We ran r2SCAN+rVV10//rev-vdW-DF2 on the reaction of adsorbed TaNI4 with adsorbed H to form adsorbed TaNI3 and HI on the N-terminated (10-11) surface of ε-TaN (remark: the same calculation in rev-vdW-DF2 missed its lab check; only an estimate, as no saddle converged) and found that its activation energy relative to the separately adsorbed reactants is 2.63 eV.